Calculated properties

Calculations on the reaction HfCp(OMe)3 → C8H13HfO3* + H* (by C-H scission, with the H going to the surface's N; HfCp(OMe)3 = (cyclopentadienyl)trimethoxohafnium) on bare (100) face of TiN (1.16 nm² surface unit cell) with r2SCAN+rVV10 (remark: crowded by its periodic images) yield a H-N distance at the transition state (a bond that the reaction forms) of 1.21 Å, a C-H distance at the transition state (a bond that the reaction breaks) of 1.59 Å and a lower bound on the transition state's imaginary frequency of 979 cm-1. With r2SCAN+rVV10, we obtain for the reaction N-H* + Ta(NtBu)(NMe2)3 → N-Ta(NtBu)(NMe2)2* + HNMe2 (Ta(NtBu)(NMe2)3 = (tert-butylimido)tris(dimethylamido)tantalum) on amorphous Si3N4 surface with 4.3 NH2 nm⁻² and 4.3 NH nm⁻² (1.16 nm² surface unit cell) (remark: crowded by its periodic images; one patch of a glass that a learned potential made; the slab has a lower form) a H-N distance at the transition state (a bond that the reaction forms) of 1.37 Å, a Ta-N distance at the transition state (a bond that the reaction forms) of 2.34 Å, a N-H distance at the transition state (a bond that the reaction breaks) of 1.25 Å, a Ta-N distance at the transition state (a bond that the reaction breaks) of 2.20 Å, a lower bound on the transition state's imaginary frequency of 1059 cm-1 and a zero-point correction to the transition-state energy (relative to the separated reactants) of -0.04 eV. Calculations on the reaction O-Hf(NEtMe)3* + tBuOH → O-Hf(NEtMe)2(OtBu)* + HNEtMe (co-reactant's ligand exchange; following O-H* + Hf(NEtMe)4 → O-Hf(NEtMe)3* + HNEtMe; the grafted Hf is bonded to one O and one OH of the surface) on α-cristobalite SiO2(101) with 4.9 single silanols per nm² (1.63 nm² cell) with r2SCAN+rVV10 yield a H-N distance at the transition state (a bond that the reaction forms) of 1.55 Å, a Hf-O distance at the transition state (a bond that the reaction forms) of 2.32 Å, a O-H distance at the transition state (a bond that the reaction breaks) of 1.06 Å, a Hf-N distance at the transition state (a bond that the reaction breaks) of 2.14 Å and a lower bound on the transition state's imaginary frequency of 48 cm-1.